Simulation summary

When hafnia in P21/c (baddeleyite structure, axes a < b < c, β = 100°, in compression along [100], other stresses relaxed) is calculated with DFT (r2SCAN), the change in volume when compressed to 0.8% strain is -0.4 %, the change in volume when compressed to 2% strain is -1.1 %, the change in volume when compressed to 4% strain is -2.2 %, the change in volume when compressed to 6% strain is -3.4 %, the change in volume when compressed to 8% strain is -4.5 % and the change in volume when compressed to 10% strain is -5.5 %.
When an ordered alloy with Ge on 1 of 8 Ga sites in GaAs in F-43m (neutral Ga7GeAs8 cell of symmetry F-43m, in tension along [111], other stresses relaxed) is calculated with DFT (r2SCAN), the ΔV/V0 at 1% tensile strain is 0.4 %, the ΔV/V0 at 2.5% tensile strain is 1.2 %, the ΔV/V0 at 5% tensile strain is 2.6 %, the ΔV/V0 at 7.5% tensile strain is 4.3 %, the ΔV/V0 at 10% tensile strain is 6.0 % and the ΔV/V0 at 12.5% tensile strain is 8.0 %.
When InP in F-43m (under a constant hydrostatic pressure of 8 GPa, in tension along [100], other stresses relaxed, stress and strain counted from the hydrostatic state) is calculated with DFT (r2SCAN), the ΔV/V0 at 15% tensile strain is 3.2 % and the ΔV/V0 at 17.5% tensile strain is 4.0 %.
We ran DFT (r2SCAN) on aluminum in Fm-3m (in shear on (110) along [1-10], other stresses relaxed) and found that its volumetric strain at a shear strain of 1.4% is 0.0 %, its volumetric strain at a shear strain of 3.5% is 0.1 %, its volumetric strain at a shear strain of 7% is 0.3 %, its volumetric strain at a shear strain of 10.5% is 0.7 %, its volumetric strain at a shear strain of 14% is 1.1 % and its volumetric strain at a shear strain of 17.5% is 1.5 %.
We ran DFT (r2SCAN) on RuAl in Pm-3m (in tension along [211], other stresses relaxed) (remark: run without spin, though a magnetic state lies lower at the highest stress; past the first instability in r2SCAN) and found that its ΔV/V0 at 15% tensile strain is 7.1 %, its ΔV/V0 at 17.5% tensile strain is 8.0 %, its ΔV/V0 at 20% tensile strain is 9.0 %, its ΔV/V0 at 22.5% tensile strain is 10.0 %, its ΔV/V0 at 25% tensile strain is 10.9 % and its ΔV/V0 at 27.5% tensile strain is 11.7 %.
When Ag in Fm-3m (in shear on (001) along [100], other stresses relaxed) is calculated with DFT (r2SCAN), the volumetric strain at a shear strain of 12.2% is 1.0 % and the volumetric strain at a shear strain of 14% is 1.2 %.
When an ordered alloy with C on 1 of 16 Si sites in Si in Fd-3m (neutral Si15C cell of symmetry F-43m, in shear on (111) along [11-2], other stresses relaxed) is calculated with DFT (r2SCAN), the volumetric strain at a shear strain of 21% is -1.8 %, the volumetric strain at a shear strain of 24.5% is -2.5 %, the volumetric strain at a shear strain of 28% is -3.3 %, the volumetric strain at a shear strain of 31.5% is -4.2 % and the volumetric strain at a shear strain of 35% is -5.3 %.
When cobalt disilicide in Fm-3m (fluorite-type structure, under a constant hydrostatic pressure of 8 GPa, in tension along [100], other stresses relaxed, stress and strain counted from the hydrostatic state) is calculated with DFT (r2SCAN) (remark: run without spin, though a magnetic state lies lower at the highest stress; past the first instability in r2SCAN), the ΔV/V0 at 15% tensile strain is 3.9 %, the ΔV/V0 at 17.5% tensile strain is 4.6 %, the ΔV/V0 at 20% tensile strain is 5.5 %, the ΔV/V0 at 22.5% tensile strain is 6.5 %, the ΔV/V0 at 25% tensile strain is 7.6 % and the ΔV/V0 at 27.5% tensile strain is 8.8 %.
When carbon in Fd-3m (in compression along [110], other stresses relaxed) is calculated with DFT (r2SCAN), the change in volume when compressed to 0.8% strain is -0.7 %, the change in volume when compressed to 2% strain is -1.8 %, the change in volume when compressed to 4% strain is -3.5 %, the change in volume when compressed to 6% strain is -5.3 %, the change in volume when compressed to 8% strain is -7.1 % and the change in volume when compressed to 10% strain is -8.9 %.
We ran DFT (r2SCAN) on ruthenium in P63/mmc (in shear on (10-10) along [-12-10], other stresses relaxed) (remark: past the first instability in r2SCAN) and found that its volumetric strain at a shear strain of 14% is 1.2 %, its volumetric strain at a shear strain of 17.5% is 1.8 %, its volumetric strain at a shear strain of 19.2% is 2.1 % and its volumetric strain at a shear strain of 21% is 2.4 %.
When titanium nitride in Fm-3m (under a constant hydrostatic tension of 2 GPa, in tension along [111], other stresses relaxed, stress and strain counted from the hydrostatic state) is calculated with DFT (r2SCAN) (remark: past the first instability in r2SCAN), the ΔV/V0 at 15% tensile strain is 9.1 %, the ΔV/V0 at 17.5% tensile strain is 10.9 %, the ΔV/V0 at 20% tensile strain is 12.8 %, the ΔV/V0 at 22.5% tensile strain is 14.8 %, the ΔV/V0 at 25% tensile strain is 16.8 % and the ΔV/V0 at 27.5% tensile strain is 18.9 %.
When an ordered alloy with As on 1 of 8 N sites in AlN in P63mc (wurtzite structure, neutral Al8N7As cell of symmetry P3m1, in tension along [0001], other stresses relaxed) is calculated with DFT (r2SCAN), the ΔV/V0 at 1% tensile strain is 0.6 %, the ΔV/V0 at 2.5% tensile strain is 1.6 %, the ΔV/V0 at 5% tensile strain is 3.3 %, the ΔV/V0 at 7.5% tensile strain is 5.0 %, the ΔV/V0 at 8.8% tensile strain is 6.0 % and the ΔV/V0 at 10% tensile strain is 6.9 %.
We ran DFT (r2SCAN) on ZrN in Fm-3m (in shear on (111) along [11-2], other stresses relaxed) and found that its volumetric strain at a shear strain of 21% is 3.5 % and its volumetric strain at a shear strain of 24.5% is 4.8 %.
When tantalum in Im-3m (under a constant hydrostatic pressure of 8 GPa, in shear on (112) along [-1-11], other stresses relaxed, stress and strain counted from the hydrostatic state) is calculated with DFT (r2SCAN), the volumetric strain at a shear strain of 1.4% is 0.0 %, the volumetric strain at a shear strain of 3.5% is 0.1 %, the volumetric strain at a shear strain of 7% is 0.2 %, the volumetric strain at a shear strain of 10.5% is 0.3 % and the volumetric strain at a shear strain of 14% is 0.5 %.
We ran DFT (r2SCAN) on SiC in P63mc (4H polytype, in compression along [10-10], other stresses relaxed) and found that its change in volume when compressed to 19% strain is -11.3 % and its change in volume when compressed to 20% strain is -11.6 %.
When Mo in Im-3m (in tension along [111], other stresses relaxed) is calculated with DFT (r2SCAN), the ΔV/V0 at 15% tensile strain is 5.4 %, the ΔV/V0 at 17.5% tensile strain is 6.5 % and the ΔV/V0 at 20% tensile strain is 7.4 %.
We ran DFT (r2SCAN) on an ordered alloy with Al on 1 of 4 Ga sites in GaN in P63mc (wurtzite structure, neutral Ga3AlN4 cell of symmetry P3m1, Al fills whole (0001) planes, in shear on (10-10) along [-12-10], other stresses relaxed) and found that its volumetric strain at a shear strain of 21% is -1.4 %, its volumetric strain at a shear strain of 24.5% is -2.1 %, its volumetric strain at a shear strain of 28% is -3.0 %, its volumetric strain at a shear strain of 29.8% is -3.5 % and its volumetric strain at a shear strain of 31.5% is -4.1 %.
When zinc oxide in P63mc (wurtzite structure, in shear on (11-22) along [11-2-3], other stresses relaxed) is calculated with DFT (r2SCAN), the volumetric strain at a shear strain of 17.5% is -2.1 %, the volumetric strain at a shear strain of 18.4% is -2.4 %, the volumetric strain at a shear strain of 19.2% is -2.9 % and the volumetric strain at a shear strain of 21% is -4.5 %.
We ran DFT (r2SCAN) on magnesium oxide in Fm-3m (in shear on (111) along [11-2], other stresses relaxed) and found that its volumetric strain at a shear strain of 1.4% is 0.0 %, its volumetric strain at a shear strain of 3.5% is 0.2 %, its volumetric strain at a shear strain of 7% is 0.7 %, its volumetric strain at a shear strain of 10.5% is 1.5 %, its volumetric strain at a shear strain of 14% is 2.6 % and its volumetric strain at a shear strain of 17.5% is 4.0 %.
We ran DFT (r2SCAN) on an ordered alloy with Si on 1 of 8 Ge sites in Ge in Fd-3m (neutral Ge7Si cell of symmetry P-43m, in tension along [111], other stresses relaxed) and found that its ΔV/V0 at 15% tensile strain is 12.3 %, its ΔV/V0 at 17.5% tensile strain is 14.5 %, its ΔV/V0 at 20% tensile strain is 16.5 % and its ΔV/V0 at 22.5% tensile strain is 19.1 %.
When tungsten in Im-3m (under a constant hydrostatic pressure of 4 GPa, in shear on (112) along [-1-11], other stresses relaxed, stress and strain counted from the hydrostatic state) is calculated with DFT (r2SCAN), the volumetric strain at a shear strain of 1.4% is 0.0 %, the volumetric strain at a shear strain of 3.5% is 0.0 %, the volumetric strain at a shear strain of 7% is 0.2 %, the volumetric strain at a shear strain of 10.5% is 0.4 %, the volumetric strain at a shear strain of 14% is 0.7 % and the volumetric strain at a shear strain of 17.5% is 1.0 %.
We ran DFT (r2SCAN) on lithium tantalate in R3c (LiNbO3-type structure, in biaxial tension in (10-10), equal strains in the plane, free along its normal) (remark: past the first instability in r2SCAN) and found that its volume strain εV at 6% in-plane biaxial strain is 9.7 %, its volume strain εV at 8% in-plane biaxial strain is 13.3 %, its volume strain εV at 9% in-plane biaxial strain is 15.0 % and its volume strain εV at 10% in-plane biaxial strain is 16.8 %.
When nickel monosilicide in Pnma (MnP-type structure, axes b < a < c, in tension along [010], other stresses relaxed) is calculated with DFT (r2SCAN), the ΔV/V0 at 1% tensile strain is 0.1 %, the ΔV/V0 at 2.5% tensile strain is 0.3 %, the ΔV/V0 at 5% tensile strain is 0.6 %, the ΔV/V0 at 7.5% tensile strain is 1.1 %, the ΔV/V0 at 8.8% tensile strain is 1.2 % and the ΔV/V0 at 10% tensile strain is 1.0 %.
We ran DFT (r2SCAN) on cerium dioxide in Fm-3m (fluorite-type structure, in shear on (001) along [110], other stresses relaxed) and found that its volumetric strain at a shear strain of 21% is 2.9 %.
We ran DFT (PBEsol) on cobalt in P63/mmc (in compression along [10-10], other stresses relaxed) and found that its change in volume when compressed to 9% strain is -1.7 %, its change in volume when compressed to 9.2% strain is -1.6 %, its change in volume when compressed to 9.5% strain is -1.4 % and its change in volume when compressed to 10% strain is -0.2 %.
When platinum in Fm-3m (in shear on (001) along [100], other stresses relaxed) is calculated with DFT (r2SCAN) (remark: a lower, probably false magnetic state was set aside), the volumetric strain at a shear strain of 5.2% is 0.2 %, the volumetric strain at a shear strain of 7% is 0.3 % and the volumetric strain at a shear strain of 10.5% is 0.6 %.
We ran DFT (r2SCAN) on cadmium telluride in F-43m (in shear on (111) along [1-10], other stresses relaxed) and found that its volumetric strain at a shear strain of 40.2% is -7.3 % and its volumetric strain at a shear strain of 42% is -7.9 %.
We ran DFT (r2SCAN) on rhodium metal in Fm-3m (under a constant hydrostatic tension of 2 GPa, in shear on (111) along [11-2], other stresses relaxed, stress and strain counted from the hydrostatic state) and found that its volumetric strain at a shear strain of 1.4% is 0.0 %, its volumetric strain at a shear strain of 3.5% is 0.1 %, its volumetric strain at a shear strain of 7% is 0.3 %, its volumetric strain at a shear strain of 10.5% is 0.5 %, its volumetric strain at a shear strain of 12.2% is 0.7 % and its volumetric strain at a shear strain of 14% is 0.9 %.
We ran DFT (r2SCAN) on iridium in Fm-3m (in biaxial tension in (111), equal strains in the plane, free along its normal) (remark: past the first instability in r2SCAN) and found that its volume strain εV at 8% in-plane biaxial strain is 11.9 %, its volume strain εV at 10% in-plane biaxial strain is 14.8 %, its volume strain εV at 12% in-plane biaxial strain is 17.4 %, its volume strain εV at 13% in-plane biaxial strain is 18.7 %, its volume strain εV at 14% in-plane biaxial strain is 19.9 % and its volume strain εV at 16% in-plane biaxial strain is 21.8 %.
We ran DFT (r2SCAN) on MoSi2 in I4/mmm (C11b structure, in biaxial tension in (100), equal strains in the plane, free along its normal) and found that its volume strain εV at 0.8% in-plane biaxial strain is 1.2 %, its volume strain εV at 2% in-plane biaxial strain is 3.1 %, its volume strain εV at 4% in-plane biaxial strain is 6.2 %, its volume strain εV at 6% in-plane biaxial strain is 9.5 % and its volume strain εV at 8% in-plane biaxial strain is 12.6 %.
We ran DFT (r2SCAN) on Cu in Fm-3m (in uniaxial strain normal to (110), lateral lattice held) (remark: past the first instability in r2SCAN) and found that its ΔV/V0 at 51% tensile strain is 51.0 %, its ΔV/V0 at 54% tensile strain is 54.0 %, its ΔV/V0 at 57% tensile strain is 57.0 %, its ΔV/V0 at 60% tensile strain is 60.0 % and its ΔV/V0 at 63% tensile strain is 63.0 %.
We ran DFT (r2SCAN) on niobium in Im-3m (in shear on (123) along [11-1], other stresses relaxed) (remark: the structure may change to another form before the highest stress) and found that its volumetric strain at a shear strain of 1.92% is 0.0 %, its volumetric strain at a shear strain of 2.4% is 0.0 %, its volumetric strain at a shear strain of 3.5% is 0.1 %, its volumetric strain at a shear strain of 7% is 0.1 %, its volumetric strain at a shear strain of 10.5% is 0.2 % and its volumetric strain at a shear strain of 14% is 0.4 %.